| crystal | symmetry | system | theory | remark | result |
|---|---|---|---|---|---|
| (110)-oriented chalcopyrite In0.5Ga0.5Sb surface | - | slab thickness = 11.2 Å | HSE03 | - | electron affinity (EA) 3.84 eV |
| Cs2RbTaS2Se2 | #42 | - | PBEsol | - | effective mass of electrons 0.90 m_e |
| (11-20)-oriented BaAuGe surface | #187 | slab thickness = 4.4 Å | PET-OMat-S (machine-learned potential) | - | specific surface energy 0.60 J m-2 |
| ZrSnSSe3 | #6 | atomically thin sheet, 2 ML | r2SCAN | doubtful | VBM depth below vacuum 6.29 eV |
| ordered Mg0.5Cd0.5Se0.75Te0.25 | #5 | - | r2SCAN | - | lattice parameter a 13.74 Å; lattice constant b 6.155 Å; unit-cell edge length c 6.153 Å; angle β between the conventional lattice vectors a and c 116.4 deg |
| ScMn2Ga4 | #139 | - | MACE-MPA-0 (machine-learned potential) | without LO-TO splitting | highest-frequency Γ mode without LO–TO splitting 277 cm^-1 |
| (001)-oriented CoNi2Sn4 surface | #12 | slab thickness = 10.0 Å | GAM | - | vacuum work function 3.94 eV |
| ordered LaIr2As0.5P1.5 | #115 | - | HSE12s | - | near-Fermi-level density of states (DOS, window half-width ≈ 0.4 eV) 0.295 states/eV per atom |